Computed values

Cu3SiTe4 [I-42m], neutral Te vacancy, 32-atom cell, from the pure elements by HSE (remark: doubtful: it includes the strain energy of another functional's geometry) => E_f 1.89 eV
InNiGe [F-43m], neutral In vacancy, 24-atom cell, from the pure elements by HSE (remark: doubtful: it includes the strain energy of another functional's geometry) => E_f 2.03 eV